Formula  Symmetry  Functional  Remark  Result
In8Ga4Sb9P3  Fmm2, #42  DFT-r2SCAN  -  crystal density 5.420 g/cc; average nearest-neighbour interatomic distance 2.598 Å; lattice parameter a 8.808 Å; lattice parameter b 8.844 Å; unit-cell edge length c 37.54 Å; mean P–neighbor distance (4 nearest neighbors) 2.529 Å
YErNi6Si4  P6/mmm  DFT-PBEsol  not the ground state  crystal density 7.388 g/cc; average nearest-neighbour interatomic distance 2.427 Å; lattice parameter a 5.095 Å; unit-cell edge length c 7.206 Å; mean Y–neighbor distance (18 nearest neighbors) 3.059 Å; mean Er–neighbor distance (18 nearest neighbors) 3.062 Å
SnPt2STe2Se3  Cm, #8  r2SCAN+D3(BJ)  -  crystal density 7.710 g/cc; average nearest-neighbour interatomic distance 2.538 Å; lattice parameter a 19.80 Å; lattice parameter b 3.826 Å; unit-cell edge length c 5.874 Å; β (conventional cell) 90.46 deg
MoOI4  I4/m  rev-vdW-DF2  -  crystal density 5.700 g/cc; average nearest-neighbour interatomic distance 2.445 Å; lattice parameter a 9.774 Å; unit-cell edge length c 3.779 Å; mean nearest-neighbour distance of I 2.723 Å
IrNi6Cu3Ag2  Immm, #71  DFT-PBEsol  -  crystal density 10.96 g/cc; average nearest-neighbour interatomic distance 2.506 Å; lattice parameter a 3.622 Å; lattice parameter b 7.168 Å; unit-cell edge length c 11.10 Å; mean Cu–neighbor distance (12 nearest neighbors) 2.549 Å
Ta8VCrC8  P4/m, #83  DFT-r2SCAN  -  crystal density 12.78 g/cc; average nearest-neighbour interatomic distance 2.096 Å; lattice parameter a 6.942 Å; unit-cell edge length c 4.441 Å; mean Cr–neighbor distance (4 nearest neighbors) 2.154 Å; mean V–neighbor distance (4 nearest neighbors) 2.147 Å
Ni3PdPt4Sn4  Cm, #8  DFT-r2SCAN  -  crystal density 12.93 g/cc; average nearest-neighbour interatomic distance 2.589 Å; lattice parameter a 8.060 Å; lattice parameter b 7.746 Å; unit-cell edge length c 7.045 Å; β (conventional cell) 116.1 deg
Sc2GaAlAs4  Amm2  DFT-r2SCAN  -  crystal density 3.932 g/cc; average nearest-neighbour interatomic distance 2.520 Å; lattice parameter a 4.110 Å; lattice parameter b 8.219 Å; unit-cell edge length c 12.16 Å; mean Sc–neighbor distance (4 nearest neighbors) 2.629 Å
Ag2TeSO6  Cm, #8  r2SCAN+D3(BJ)  -  crystal density 5.029 g/cc; average nearest-neighbour interatomic distance 1.775 Å; lattice parameter a 6.136 Å; lattice parameter b 7.637 Å; unit-cell edge length c 7.243 Å; β (conventional cell) 113.5 deg
W2ReMo2S6Se4  Cm, #8  r2SCAN+D3(BJ)  -  crystal density 7.293 g/cc; average nearest-neighbour interatomic distance 2.425 Å; lattice parameter a 15.75 Å; lattice parameter b 3.256 Å; unit-cell edge length c 11.15 Å; β (conventional cell) 92.69 deg
Co4Al3Si  R3, #146  DFT-r2SCAN  -  crystal density 6.263 g/cc; average nearest-neighbour interatomic distance 2.313 Å; mean Si–neighbor distance (13 nearest neighbors) 2.581 Å; mean Al–neighbor distance (13 nearest neighbors) 2.590 Å
TaNbVWTe8  Cm, #8  r2SCAN+rVV10  -  crystal density 7.896 g/cc; average nearest-neighbour interatomic distance 2.741 Å; lattice parameter a 28.65 Å; lattice parameter b 3.651 Å; unit-cell edge length c 6.304 Å; β (conventional cell) 102.7 deg
Ti3RhCo5Ir3  P2/m  DFT-r2SCAN  -  crystal density 12.31 g/cc; lattice parameter b 3.644 Å; β (conventional cell) 108.4 deg; mean Ir–neighbor distance (12 nearest neighbors) 2.610 Å
Ru5Ni3Ir3Co  Imm2, #44  DFT-r2SCAN  -  crystal density 14.20 g/cc; average nearest-neighbour interatomic distance 2.584 Å; lattice parameter a 3.674 Å; lattice parameter b 10.98 Å; unit-cell edge length c 7.634 Å; mean Ir–neighbor distance (12 nearest neighbors) 2.629 Å
K2InTiCl6  R-3, #148  DFT-PBEsol  -  crystal density 2.626 g/cc; average nearest-neighbour interatomic distance 2.617 Å; lattice parameter a 7.606 Å; unit-cell edge length c 17.18 Å; mean K–neighbor distance (6 nearest neighbors) 3.180 Å
La3LuO4Bi4S8  I4mm  r2SCAN+D3(BJ)  -  crystal density 6.530 g/cc; average nearest-neighbour interatomic distance 2.471 Å; lattice parameter a 5.641 Å; unit-cell edge length c 27.94 Å; mean Lu–neighbor distance (4 nearest neighbors) 2.195 Å; mean La–neighbor distance (4 nearest neighbors) 2.378 Å